Crystal, Symmetry, System, Method, Remark, Ag 3d binding energy minus that of silver substituting for gallium in charge state -2 [eV]
zinc blende GaAs, F-43m, "interstitial silver atom (Ag_i), charge +1, atom: Ag with 4 Ga at 2.62 Å and 6 As at 2.88 Å, part of the defect", PBEsol ΔSCF on r2SCAN geometries, "such values missed their lab check, which had only other elements; one k-point can split like atoms by about 0.3 eV", 2.00